Computed values

crystal, symmetry, case, theory, remark, result
TiN(100) (clean surface), -, "reaction RuO4 → RuO3* + O* at a full inhibitor layer of 1,2,4-triazole (bound by triazole → C2H2N3* + ½ H2; 5.6 per nm²), less one molecule per cell,, in-plane cell area 1.78 nm²", optB88-vdW//r2SCAN+rVV10, "not checked against measurements; from a constrained structure, not a true saddle", "transition-state energy (relative to the separated reactants) -4.22 eV; activation barrier (from the adsorbed state) 0.60 eV; shift of the transition-state energy by the inhibitor (inhibited less uninhibited surface, each at its best site) 1.84 eV"
gas-phase reaction Ir(EtCp)(cod) → Ir(EtCp) + cod, -, "cod: 1,5-cyclooctadiene", CCSD(T)//PBE0-D3(BJ), not checked against measurements, reaction enthalpy at 298 K 506.7 kJ/mol
an isolated pair of neutral Li and Co atoms, -, "lowest electronic state found, classical scattering by the repulsive part of the potential, by centre-of-mass energy", scalar-relativistic PBE0, not checked against measurements, momentum-transfer cross section (at 100 eV) 1.42 Å²; momentum-transfer cross section (at 300 eV) 0.724 Å²; momentum-transfer cross section (at 1000 eV) 0.298 Å²; momentum-transfer cross section (at 3000 eV) 0.115 Å²
the gas-phase reaction SiH3(NEt2) → SiH2 + HNEt2, -, -, CCSD(T)//PBE0-D3(BJ), not checked against measurements, activation enthalpy at 298 K (one step) 272.2 kJ/mol
"CH3C(CH2)OH on Si-terminated RhSi(011) (MnP prototype, axes b < a < c)", -, -, r2SCAN+rVV10//rev-vdW-DF2, the same calculation in rev-vdW-DF2 missed its lab check on binding energies, harmonic free energy of adsorption at 10 Pa (200 °C) -0.02 eV; harmonic free energy of adsorption at 10 Pa (300 °C) 0.24 eV; harmonic free energy of adsorption at 10 Pa (400 °C) 0.49 eV
substitutional Br on one Sc site 4.8 Å below the Sc-terminated ScSi(010) surface, -, "axes c < a < b, Br relaxes off the site", r2SCAN+rVV10 on rescaled rev-vdW-DF2 geometries, "the same calculation in rev-vdW-DF2 missed its lab check on pure metals; run without spin, though it may be magnetic; metastable, as a structure with a displaced host atom lies lower", "substitution energy (Br taken from gaseous HBr minus ½ H2, Sc returned to solid Sc) 3.89 eV"
gaseous GeMe3(NCO)⁻, -, "doublet, anion of: (isocyanato)trimethylgermane", ωB97X-D3(BJ), the ion is at best metastable, zero-point energy 3.281 eV
amorphous Si2N2O, -, "reaction Si-O + H2O → Si-OH + H-O of one molecule with one Si-O bond, at one 1.63 Å bond picked for a low transition state, with the attacked Si bonded to 3 O and 1 N, and the leaving O to 2 Si at an angle of 120° to the bond", r2SCAN+rVV10, "barely checked against measurements; a learned potential made the glass; probably about 0.2 eV too low, to judge by coupled cluster on molecules; the attacked bond doesn't fully break", transition-state energy (relative to the free gas and the empty glass) -0.14 eV; activation barrier (from the molecule's lowest state beside the bond) 0.55 eV
elementary step CH2NH2* + * → CH2* + NH2* on Si-terminated TiSi2(111) in the C54 phase, -, -, rev-vdW-DF2, not checked against measurements, reaction energy (each species adsorbed separately) -0.57 eV
dissociation of rearranged SbH2Cl⁺ into SbHCl⁺ and H in the gas phase, -, -, ωB97M-V//ωB97X-D3(BJ), not checked against measurements, dissociation energy at 0 K 2.04 eV
Nb(110) slab with a single I-for-Nb substitution at 4.6 Å depth, -, -, BEEF-vdW on rescaled rev-vdW-DF2 geometries, the same calculation in rev-vdW-DF2 missed its lab check on pure metals, "substitution energy (I taken from gaseous HI minus ½ H2, Nb returned to solid Nb) 1.24 eV"
uncovered (0001) face of ruthenium, -, "intact adsorbed CO, at a coverage of 0.99/nm²", r2SCAN on r2SCAN+rVV10 geometries, -, work function with the adsorbate 5.27 eV
an interstitial O2 molecule in amorphous In-Zn oxide (In:Zn = 1:3), -, "at a site beside a void where it rests at charge 0 as a triplet O2 molecule, with O bonded to no metal, and O bonded to Zn at 2.27 Å, Fermi level at the conduction band minimum, against O2 gas", DD-PBE0, "a learned potential made the glass; not checked against measurements, and a related check on crystals missed; without dispersion; one site in one model; includes a lasting rearrangement of the glass", formation energy (charge -2) -0.31 eV
amorphous In-Ga-Zn-O (In:Ga:Zn = 5:1:6), -, "O atom (neighbours Zn at 2.00 Å (which has 3 O), In at 2.11 Å (5 O), Zn at 2.17 Å (5 O), In at 2.31 Å (6 O); 2.94 Å from the defect) at an O vacancy (charge +1; the missing O was bonded to 4 Zn; nearest metals Zn at 1.8 Å, Zn at 1.8 Å, Zn at 1.9 Å, Zn at 2.1 Å and Ga at 3.4 Å)", HSE06 on r2SCAN geometries, a learned potential made the glass; it may ionize in a larger cell; this form is never the stable one in HSE06, net s spin on the atom (in its PAW sphere) 0.005 electrons; net p spin on the atom (in its PAW sphere) 0.032 electrons
pair of neutral Pd and Os atoms in vacuum, -, "ΔE = E_pair − ΣE_atom, lowest electronic state identified", scalar-relativistic r2SCAN, "not checked against measurements; lacks spin-orbit coupling, which matters here", interaction energy (1.8 Å apart) 2.236 eV; interaction energy (2 Å apart) -1.470 eV; interaction energy (2.2 Å apart) -2.662 eV
"O vacancy filled by one H in amorphous In-Ga-Zn oxide, In:Ga:Zn atomic ratio 1:4:1", -, "charge state +1, H bonded to Ga (1.62 Å) and Zn (1.76 Å), closest O 2.64 Å away from H", r2SCAN, a learned potential made the glass; this method's wavenumbers just missed their lab check, highest harmonic wavenumber of H 1774 cm-1; Bader charge of H -0.47 e
reaction Ni(tmeda)Cl* + AlH(CH3)2Cl* → NiH(tmeda)Cl* + Al(CH3)2Cl* on Al/Ni-terminated NiAl(110), -, tmeda: tetramethylethylenediamine, harmonic transition-state theory on RPBE//rev-vdW-DF2, an earlier saddle may be higher; further bonds break past the saddle, "log10 of the forward rate constant in s⁻¹ (200 °C, per site at unit coverages) 8.9; log10 of the forward rate constant in s⁻¹ (300 °C, per site at unit coverages) 9.4; log10 of the forward rate constant in s⁻¹ (400 °C, per site at unit coverages) 9.8; log10 of the backward rate constant in s⁻¹ (300 °C, per site at unit coverages) 3.3"
"Si(001)-(2×1):H surface with SB steps of the rebonded type, bare only at the reaction site", -, "reaction CH3* + H* → CH4(g) (recombinative desorption) at the two atoms of the upper terrace's last dimer (Ge-CH3 and Ge-H), in-plane supercell area 4.73 nm²", transition-state theory on HSE06-D3(BJ)//r2SCAN+rVV10, r2SCAN+rVV10 missed its lab check on barriers, log10 of the rate constant of crossing the barrier in s⁻¹ (400 °C) -4.1; log10 of the rate constant of crossing the barrier in s⁻¹ (600 °C) -0.1; log10 of the rate constant of crossing the barrier in s⁻¹ (800 °C) 2.5; log10 of the rate constant of crossing the barrier in s⁻¹ (1000 °C) 4.2
IrF6* + H* → IrF5* + HF* step on the (111) surface of Ir, -, -, harmonic transition-state theory on RPBE//rev-vdW-DF2, "the saddle is only one stage's, and another may be higher; DFT didn't follow the whole path", "log10 of the forward rate constant in s⁻¹ (200 °C, per site at unit coverages) 0.3; log10 of the forward rate constant in s⁻¹ (300 °C, per site at unit coverages) 2.5; log10 of the forward rate constant in s⁻¹ (400 °C, per site at unit coverages) 4.0; log10 of the backward rate constant in s⁻¹ (300 °C, per site at unit coverages) -3.1"
m-HfO2, -, "W-on-Hf substitution (W_Hf), charge 0, spin 1, about C1 symmetry, nucleus: Hf with 7 O at 2.04 to 2.25 Å, 3.41 Å from the atom with the most spin, mean of 2 alike", PBEsol on HSE06 geometries, -, net spin on the atom (in its Voronoi cell) 0.011 electrons
Al3Sc, Pm-3m, "Nb migration by the vacancy mechanism, on Al's site, paired with a vacancy of Al", PBEsol on r2SCAN geometries, not checked against measurements; sensitive to the numerical settings; activation energies built on it missed their lab check, migration barrier (in all three dimensions) 1.26 eV; top of the highest hop in which the guest moves (above the lowest guest-vacancy pair) 1.26 eV
Al(iPr-amd)(CH3) adsorbed on Cu(111), -, "iPr-amd: N,N'-diisopropylacetamidinate", rev-vdW-DF2, this method missed its lab check, "formation energy (against Al(s), CH4(g), NH3(g) and H2(g)) 4.84 eV"
reaction CH3CHFCH3(g) + e⁻ → CH3CFCH3⁻(g) + H(g), -, parent molecule: 2-fluoropropane, ωB97M-V//ωB97X-D3(BJ), not checked against measurements, thermochemical threshold energy at 0 K 3.96 eV
porous OSG (SiCOH) network of composition Si27C18O45H54 with three Si atoms for every two methyl groups, -, "reaction Si-CH3 + NH3 → Si-NH2 + CH4 of one molecule with one Si-CH3 bond, one representative 1.83 Å Si–C bond, first shell of attacked Si: 3 O + 1 C, of leaving C: 3 H + 1 Si at 110°, 110° and 112° from the bond, values at the reaction saddle point", r2SCAN+rVV10, the glass is a bond-switching model, imaginary wavenumber with the rest of the glass held still 1308 cm-1; distance from the attacked Si to the leaving C 2.25 Å; distance from the attacked Si to the molecule's N 1.84 Å; distance from the molecule's N to the transferred H 1.23 Å; distance from the leaving C to the transferred H 1.47 Å
bare Rh(111), -, "reaction AlCl3 → AlCl2* + Cl* (dissociative adsorption), 0.99 nm² cell", r2SCAN+rVV10, r2SCAN+rVV10's magnetism here may be an artefact, zero-point correction to the activation barrier (from the adsorbed state) -0.01 eV; zero-point correction to the transition-state energy (relative to the separated reactants) 0.00 eV; zero-point correction to the adsorption energy before reaction 0.01 eV; zero-point correction to the reaction energy (from the separated reactants to the product) 0.01 eV
*CoCl2 + *SiH3 → *CoCl + *SiH3Cl on Si-terminated CoSi2(111), -, -, rev-vdW-DF2, this method puts whole depositions too far uphill, reaction energy (each species adsorbed separately) 0.72 eV
extra copper atom in fluorosilicate glass (SiOF) with F content of 7%, -, "q = +1 e, averaged over the simulation cells", PBEsol on r2SCAN geometries, not checked against measurements; the glass is a bond-switching model, barrier to migrate 10 Å from its lowest site 0.63 eV
amorphous InGaZnO4 (a-InGaZnO4), -, "O atom (neighbours Ga at 1.82 Å (which has 4 O), Zn at 1.95 Å (4 O), Zn at 1.97 Å (4 O); 5.86 Å from the defect) at an O vacancy (charge +1; the missing O was bonded to 2 Ga and 1 Zn; nearest metals Ga at 1.1 Å, Zn at 2.1 Å, Ga at 2.8 Å, Ga at 3.0 Å and Ga at 3.2 Å)", LAK on r2SCAN geometries, a learned potential made the glass; this form is never the stable one in HSE06, net s spin on the atom (in its PAW sphere) 0.006 electrons; net p spin on the atom (in its PAW sphere) 0.049 electrons
amorphous Si3N4 surface with 4.3 NH2 nm⁻² and 4.3 NH nm⁻², -, "MoCl5 adsorbed on a full inhibitor layer of benzoic acid (bound by PhCOOH + NH2* → C7H5O2* + NH3; 4.3 per nm²), less one molecule per cell,, in-plane cell area 1.16 nm²", rev-vdW-DF2//r2SCAN+rVV10, not checked against measurements; one patch of a glass that a learned potential made; the slab has a lower form, molecular adsorption energy (negative if bound) -0.62 eV
"surface-bound Mo(N(CH3)2) on Mo3Si (110), Si-terminated", -, -, RPBE//rev-vdW-DF2, the same calculation in rev-vdW-DF2 missed its lab check, "formation energy (against Mo(s), CH4(g), NH3(g) and H2(g)) 2.73 eV"
amorphous In-Zn oxide (In:Zn = 5:1), -, "O atom (bonded to 2 In and 2 Zn at 1.95 to 2.26 Å), defect-free, quenched sample 1", LAK on r2SCAN geometries, such values missed their lab check; a learned potential made the glass, quadrupole coupling C_Q of ¹⁷O 3.12 MHz
gaseous NHBr2, -, name: dibromoamine, PBE0-D3(BJ)//ωB97X-D3(BJ), not checked against measurements, adiabatic ionization energy 9.00 eV; vertical electron affinity 0.75 eV; adiabatic electron affinity (the anion is in loosely held pieces) 2.32 eV; anion vertical detachment energy (the anion is in loosely held pieces) 3.87 eV